CdHgSTe (R3m), -3.6% biaxial strain in the (10-10) plane, other dimensions held; Stillinger-Weber (force field) (remark: without LO-TO splitting); highest Γ-point phonon frequency: 372 cm^-1